Computed values

Compound & Space group & Case & Functional & Volume [Å3/atom] \\
\hline
monoclinic Ba3SrAg4Se6 & Cm, no. 8 & - & DFT-PBEsol & 26.6 \\
Ba2CuO3 & Immm & -0.5% uniaxial strain along [001] & PET-MAD-S 1.6 (machine-learned potential) & 17.0 \\
cubic Zr6MoSn & Pm-3, no. 200 & - & MS1 & 21.4 \\
SrCaBiBr & R3m & - & mBEEF & 36.5 \\
monoclinic Mg2ZrS3O & Cm, no. 8 & - & DFT-r2SCAN & 21.3 \\
MgCd3S4 & P3m1 & +3% uniaxial strain along [0001] & DFT (LDA) & 23.8 \\
orthorhombic YInSe2 & Amm2, no. 38 & - & DFT-r2SCAN & 24.3 \\
orthorhombic BaCd3O4 & Cmmm, no. 65 & - & DFT-r2SCAN & 17.9 \\